{"compound": "theta-Al2O3", "system": "Mg–H complex (Mg_Al–H_i), charge +1, spin 1/2, on the Al site with 6 O at a mean 1.93 Å, about C1 symmetry, nucleus: Mg with 6 O at 1.94 to 2.17 Å, part of the defect, 2.11 Å from the atom with the most spin", "method": "PBEsol on HSE06 geometries", "remark": "HSE06, which gave the structure, may spread the hole too far", "e²qQ/h for ²⁵Mg [MHz]": -9.21, "atomic spin population (Voronoi partitioning) [electrons]": -0.002}
{"compound": "wurtzite GaN", "space_group": "P63mc", "system": "Mg on Ga's site next to Mg on Ga's site, charge -1, spin 1/2, about Cs symmetry, nucleus: Mg with 4 N at 2.00 to 2.14 Å, part of the defect, 2.14 Å from the atom with the most spin", "method": "DD-PBE0 on HSE06 geometries", "e²qQ/h for ²⁵Mg [MHz]": 13.7, "atomic spin population (Voronoi partitioning) [electrons]": 0.016}
{"compound": "HfO2", "space_group": "Pca21", "system": "Mg on Hf's site, charge -1, spin 1/2, about C1 symmetry, nucleus: Mg with 6 O at 2.10 to 2.22 Å, part of the defect, 2.11 Å from the atom with the most spin", "method": "PBEsol on HSE06 geometries", "remark": "this charge is never the stable one; the electron may be partly the host's own", "e²qQ/h for ²⁵Mg [MHz]": 5.10, "atomic spin population (Voronoi partitioning) [electrons]": -0.004}
{"compound": "3C-SiC", "space_group": "F-43m", "system": "Mg on Si's site, 3C polytype, charge -1, spin 1/2, about C3v symmetry, nucleus: Mg with 4 C at 2.06 to 2.20 Å, part of the defect, 2.2 Å from the atom with the most spin", "method": "r²SCAN on HSE06 geometries", "e²qQ/h for ²⁵Mg [MHz]": 18.0, "atomic spin population (Voronoi partitioning) [electrons]": 0.049}
{"compound": "ordered Hf0.5Zr0.5O2", "space_group": "Pc, #7", "system": "La–Mg complex (LaHf–MgHf), polar orthorhombic phase, Hf and Zr in alternate (001) planes, charge 0, spin 1/2, about C1 symmetry, nucleus: Mg with 6 O at 2.00 to 2.27 Å, part of the defect, 3.09 Å from the atom with the most spin", "method": "DD-PBE0 on HSE06 geometries", "remark": "a lower, rearranged state exists", "e²qQ/h for ²⁵Mg [MHz]": 9.37, "atomic spin population (Voronoi partitioning) [electrons]": 0.001}
{"compound": "BN", "space_group": "F-43m, #216", "system": "C–Mg complex (CN–MgB), charge +1, spin 1/2, about C1 symmetry, nucleus: Mg with 3 N at 1.86 to 1.93 Å and 1 C at 1.92 Å, part of the defect, 1.93 Å from the atom with the most spin", "method": "hybrid DFT (HSE06)", "remark": "probably depends on the cell's size", "e²qQ/h for ²⁵Mg [MHz]": 14.5, "ηQ": 0.80, "atomic spin population (Voronoi partitioning) [electrons]": 0.018, "s-orbital spin population in the atom's PAW sphere [electrons]": -0.004, "local p-channel spin population (PAW-sphere projection) [electrons]": 0.009, "integrated d spin density inside the atomic PAW sphere [electrons]": 0.010}